| compound | space group | system | theory | remark | result |
|---|---|---|---|---|---|
| Pca21-phase Hf₀.₅Zr₀.₅O₂ with yttrium on 6.25% of its cation sites, 1.56% of its O sites vacant to compensate and a further 3.12% vacant without compensation | - | unstressed, disorder represented by a single Hf₁₅Zr₁₅Y₂O₆₁ quasirandom cell | GGA-PBEsol | not checked against measurements | lattice constant a 5.251 Å; lattice parameter b 5.047 Å; unit-cell edge c 5.069 Å |
| amorphous MoO₃ with an OH density of 4.1 nm⁻², as a model of native Mo oxide | - | reaction [C6H6N]* + Hf(NMe2)4 → NMe2* + [C6H6N]Hf(NMe2)3 (Hf(NMe2)4 = tetrakis(dimethylamido)hafnium) at a full inhibitor layer of aniline (bound by aniline + OH* → C6H6N* + H2O; 2.7 per nm²), 1.46 nm² surface unit cell | rev-vdW-DF2//r2SCAN+rVV10 | not checked against measurements; one patch of a glass that a learned potential made | reaction energy between isolated reactants and isolated products 0.29 eV |
| hydroxylated α-cristobalite SiO₂(101) (4.9 OH/nm², single silanols) | - | etch step (*O)SiF3 + CF2(g) → SiF3-CF2-*O (CF2 inserting into the Si-O back bond; once the site has reacted with 2 HF), 1.63 nm² supercell | transition-state theory on RPBE//r2SCAN+rVV10 | r2SCAN+rVV10 missed its lab check on barriers | log10 of the rate of passage through the TS in s⁻¹ per free site from the gas-phase reactant at 1 Torr and 25 °C -18.3; log10 of the rate of passage through the TS in s⁻¹ per free site from the gas-phase reactant at 1 Torr and 250 °C -10.5; log10 of the rate of passage through the TS in s⁻¹ per free site from the gas-phase reactant at 1 Torr and 600 °C -6.1 |
| aqueous SiH₃-SnH₃ + OH⁻ reaction (Si–Sn cleavage, SiGeSn cluster model) | - | plus 3 explicit H2O, etchant conc. 1 M, proceeding associatively | DLPNO-CCSD(T)/CBS//B3LYP-D4 plus ωB97M-V/SMD solvation | this method missed its lab check; a structure keeps a stray imaginary mode | ΔG_PC relative to isolated reactants (T = 25 °C) -59.1 kJ mol⁻¹ |
| an O vacancy holding one H in amorphous In-Ga-Zn oxide (In:Ga:Zn = 1:1:4) | - | mean over 3 sites with 1 Ga + 2 Zn around the site | HSE | a learned potential made the glass; not checked against measurements; in r2SCAN it would probably ionise first at some sites | minimum one-step migration barrier of H from a metal cation to a lattice oxygen, giving OH, in the +1 charge state 1.28 eV |
| hydroxylated α-Al₂O₃(0001) surface with 15.3 bridging OH groups per nm² | - | C atom (in C3H7AlO; bonded to 3 H and C; one of 2 alike) of the adsorbed product of the step O-H* + O-AlMe(OiPr)* → (O)2Al(OiPr)* + CH4 (earlier: AlMe2(OiPr) monomer binds at O-H and loses Me as CH4), adsorbed at a surface density of 0.73 × 10¹⁴ per cm² | r2SCAN ΔSCF on r2SCAN+rVV10 geometries | its lab check passed, but had no case like this; the product may have lower forms | C 1s core-level binding energy (CLBE, from the surface's pre-adsorption vacuum level, aligned to one measured peak) 289.19 eV |
| GaSb | F-43m | intrinsic stacking fault (ISF) on (111), 3% out-of-plane tensile strain, with work against the resulting constant stress counted in the energy, periodic array with 51 Å spacing | r²SCAN | not checked against measurements; a shift away from the gap comes only from the repetition | computed narrowing of the energy gap E_g 0.007 eV; valence-band offset relative to the perfect crystal (positive when the edge is higher) 0.018 eV; conduction band minimum relative to that of the pristine bulk 0.011 eV |
| isolated Mo adatom on Ta(110) whose top layer contains Ni at a fraction of 1/4 | - | - | transition-state theory on PBEsol | not checked against measurements; the added element's arrangement is assumed; the prefactor is assumed, and may be tenfold off | single-path rate of place exchange between adatom and surface atom at 25 °C 1.5e+08 s⁻¹; single-path rate of place exchange between adatom and surface atom at 100 °C 1.2e+09 s⁻¹; single-path rate of place exchange between adatom and surface atom at 250 °C 1.2e+10 s⁻¹; single-path rate of place exchange between adatom and surface atom at 400 °C 4.5e+10 s⁻¹ |
| R-stacked bilayer of trigonal prismatic WS₂ with the top-layer anions directly above the bottom-layer metal atoms | - | site order bottom to top, uppercase = anion, symmetric double-gate doping, T_el = 300 K, fixed ions, ΔV = V_vac(top) − V_vac(bottom), each extrapolated to the midplane of the outermost atoms | rev-vdW-DF2 | the same calculation in r2SCAN+rVV10 missed its lab check | electrostatic potential difference across the stack at an electron concentration of 3×10¹³ cm⁻² -21.8 mV |
| NiAl | Pm-3m | tungsten at the aluminum position | GGA-PBEsol | not checked against measurements | E_f − E_f,min for W sites, Ni-rich limit bounded by zero native defect formation energy 0.00 eV; E_f − E_f,min for W sites, Al-rich limit bounded by zero native defect formation energy 0.57 eV; formation energy relative to the most stable W site, at the midpoint of the chemical potential range 0.00 eV |
| strontium- and titanium-codoped wurtzite GaN, with 12.5% and 12.5% of cation sites occupied, respectively | - | single-domain, fully relaxed Ga₃₆Sr₆Ti₆N₄₈ supercell, one special quasi-random structure | HSE | not checked against measurements | piezoelectric modulus e33 0.84 C/m2; piezoelectric modulus e31 -0.24 C/m2; piezoelectric modulus e15 -0.25 C/m2; effective piezoelectric stress coefficient e31,f of a clamped film -0.54 C/m2 |
| CO adsorbed on θ-TaN(0001) whose next N layer is fully replaced by NH | - | non-dissociative adsorption, θ = 1.12 nm⁻² | rev-vdW-DF2 | an idealized termination; a bond of the surface opens | shortest C_ads–N_surf bond distance 1.23 Å |
| 4H-SiC | - | defect pair of a missing carbon atom and hydrogen in an interstitial position, 4H polytype, charge 0, spin 1/2, on the quasi-cubic site of C, about Cs symmetry, nucleus: Si with 4 C at 1.88 to 1.91 Å, 6.25 Å from the atom with the most spin | HSE | the isotropic part lacks core polarization | ²⁹Si isotropic hf coupling (A_xx + A_yy + A_zz)/3 -16.8 MHz; axial spin-dipolar term b of the ²⁹Si A-tensor (A∥ = a_iso + 2b) -1.91 MHz |
| the aqueous cleavage of the Si-O bond of Si(OH)3-OH by HF | - | 3 further explicit waters, etchant at 1 mol/L, associative path | ωB97M-V/C-PCM//B3LYP-D4 | this method missed its lab check; the change with temperature is unreliable | log10(k_Eyring/s⁻¹) per bond at 80 °C with 1 mol/L etchant 0.8 |
| Cu(111) (clean surface) | - | ordered monolayer of the alkyne C8H6 (R-C≡CH → RCC* + ½ H2, R = phenyl), 5.21 × 10¹⁴ molecules/cm², 2 per cell | rev-vdW-DF2 | this kind of calculation missed its lab check; such tilts were far too large | average angle between the molecular tails and the surface normal 26 ° |
| diffusion of the Co vacancy along the Σ3 (112)[1-10] symmetric tilt grain boundary in fluorite CoSi2 | - | - | GGA-PBEsol | not checked against measurements | migration barrier along [1-10] 1.59 eV; migration barrier along [11-1] 3.46 eV; lowest activation energy for migration along the boundary minus that in the bulk -0.97 eV; migration barrier in the easiest direction minus the bulk's, plus the segregation energy -1.74 eV |
| a 5-atom Ru cluster on bare GaN(10-10) | - | unreacted with the surface | GGA-PBEsol | the same calculation in r2SCAN+rVV10 missed its lab check; a larger cell may hold a lower, longer shape | energy of the heaped or upright form less the flat-lying form 0.72 eV |
| bare InP (001) slab with a mixed-dimer 2×4 reconstruction | - | reaction Al(CH3)3(g) → Al(CH3)2* + CH3* (dissociative adsorption; Al(CH3)2 goes to the P atom and CH3 to the In atom) at the two atoms of one dimer (bare In and bare P), surface cell area 2.77 nm² | rev-vdW-DF2//r2SCAN+rVV10 | r2SCAN+rVV10 missed its lab check on barriers | activation barrier from the adsorbed state 0.04 eV; saddle-point energy relative to the separated reactants -0.85 eV; reverse activation barrier E_a(rev) 0.04 eV |
| ordinary Si–Si bond in the vicinity of the Si(001)/Si₄O₅N₂ interface | - | 0.1 Å into the amorphous Si4O5N2 from interface 2, total charge 0, reaction: Si-Si + HF → Si-F + H-Si | HISS | one path at one site in one model; the reactants have a lower arrangement; not checked against measurements | forward reaction barrier 1.66 eV; ΔE = E_final − E_initial 0.36 eV |
| vacant O site near the boundary between non-crystalline Al₂O₃ and non-crystalline InGaZn₄O₇ | - | 2.6 Å into the amorphous InGaZn4O7 from interface 2, total charge 0, reaction: the O vacancy + H2 → 2 H on its cations | r2SCAN + harmonic transition-state theory | one path at one site in one model; the start differs between HSE06 and r2SCAN; only H's modes are counted; no tunnelling; not checked against measurements | deuterium kinetic isotope effect (k_H/k_D) on the forward rate constant at 125 °C 4.1; deuterium kinetic isotope effect (k_H/k_D) on the forward rate constant at 400 °C 2.6 |
| amorphous indium-zinc oxide (2:1 In:Zn) | - | In atom (with a share of the trapped electrons; neighbours O at 2.16, 2.16 and 2.18 Å; nearest metal Zn at 2.70 Å; 1.69 Å from the defect) at an O vacancy (charge 0; the missing O was bonded to 2 In and 2 Zn; nearest metals In at 1.7 Å, Zn at 2.2 Å, In at 2.4 Å, Zn at 2.6 Å and Zn at 3.3 Å) | LAK on r2SCAN geometries | such values missed their lab check, which had only other elements; a learned potential made the glass; the sign means little, as η is near 1 | C_Q(¹¹⁵In) 251 MHz; η (EFG) 0.94 |
| otherwise H-terminated Si(001)-(2×1) with rebonded SB steps | - | reaction Br* + H* → HBr(g) (recombinative desorption) at two neighbouring rebonded atoms at a step's foot (Si-Br and Si-H), surface cell area 4.73 nm² | rev-vdW-DF2//r2SCAN+rVV10 | r2SCAN+rVV10 missed its lab check on barriers; no saddle was found | forward reaction barrier, E_a,fwd 3.18 eV |
| diamond-cubic Ge | Fd-3m | interstitial Li | r²SCAN | - | Bader charge on Li for defect charge state q = +1 0.87 e |
| Ni(CH₃N(CH₃)CH₂C(CH₃)O)* → Ni* + CH₃N(CH₃)CH₂C(CH₃)O* on the Si-terminated NiSi₂(111) surface | - | - | r2SCAN+rVV10//rev-vdW-DF2 | this method puts whole depositions too far uphill | reaction energy relative to isolated adsorbed species, without coadsorbate interactions 0.06 eV |
| low-density a-InGaZnO₄ (ρ = 5.24 g/cm³) | - | O atom (of a hydroxyl; neighbours In at 2.14 Å (which has 6 O), In at 2.17 Å (5 O); H at 0.967 Å; 0.97 Å from the defect) at interstitial H (charge +1; as a hydroxyl; nearest metals In at 2.6 Å, In at 2.7 Å, Ga at 3.0 Å, Ga at 3.1 Å and Zn at 3.1 Å) | r²SCAN | not checked against measurements; a learned potential made the glass; without the cell's charged background, about 0.2 eV higher per unit of positive charge; with the core hole its sign may differ | initial-state O 1s core-level binding energy shift relative to the O average in the defect-free film 0.40 eV; initial-state O 1s core-level shift (CLS) from the same atom's binding energy in the pristine structure 1.14 eV |
| gas-phase dissociative electron attachment e⁻ + TaCl5(SMe2) → TaCl4(SMe2)⁻ + Cl | - | - | r2SCAN-D4//ωB97X-D3(BJ) | not checked against measurements | thermodynamic threshold (T = 0 K) 2.19 eV |
| the gas-phase reaction MoO2I2 → MoO2I + I | - | - | RPBE//PBE0-D3(BJ) | not checked against measurements | heat of reaction, ΔH, at 298 K 266.2 kJ mol⁻¹ |
| single interstitial Cu atom in a-Zr₂Al₂O₇ | - | in charge state +2, E_F = (E_VBM + E_CBM)/2, averaged over the most favourable site per cell | HSE06 on r2SCAN geometries | not checked against measurements; a learned potential made the glass; the glass settled further in some cells | solution energy (atomic Cu reference) -2.28 eV |
| gas-phase dissociation TeEtCl → TeCl + C2H5 | - | - | PBE0-D3(BJ)//ωB97X-D3(BJ) | not checked against measurements | bond strength (BDE, 0 K) 2.14 eV |
| amorphous organosilicate dielectric (SiCOH) averaging 0.67 methyl groups per silicon atom (simulated as Si₂₇C₁₈O₄₅H₅₄) | - | reaction Si-CH3 + HBr → Si-Br + CH4 of one molecule with one Si-CH3 bond, averaged over 3 representative bonds | PBE0-D3(BJ) on r2SCAN+rVV10 geometries | the same calculation in r2SCAN+rVV10 missed its lab check on reaction energies; the glass is a bond-switching model | energy of reaction (referenced to the free gas and pristine glass, with the byproduct desorbed to the gas phase, negative when favorable) -0.97 eV |
| Zr(NEtMe)4 adsorbed on hydroxylated anatase TiO2(001), with 4.7 terminal OH per nm² | - | non-dissociative adsorption, θ = 0.39 nm⁻² | r2SCAN+rVV10 | the gap nearly closes, so it's sensitive to the cell and method; the real surface's reconstruction is left out; at best metastable, as a reacted form is lower in r2SCAN+rVV10 | shortest Zr_ads–O_surf bond distance 2.52 Å; shortest N_ads–Ti_surf bond distance 2.15 Å; largest change in zirconium-nitrogen bond length on adsorption 0.234 Å; largest change in carbon-nitrogen bond length on adsorption 0.035 Å; largest change in carbon-hydrogen bond length on adsorption -0.015 Å |
| bare Ru(0001) | - | dicarbonyl(cyclopentadienyl)cobalt adsorbed on a full inhibitor layer of acetylacetone (enol) (bound by Hacac → C5H7O2* + ½ H2; 2.5 per nm²), less one molecule per cell,, 1.57 nm² cell | rev-vdW-DF2//r2SCAN+rVV10 | not checked against measurements | molecular adsorption energy, E(surface + molecule) − E(surface) − E(molecule) -0.69 eV |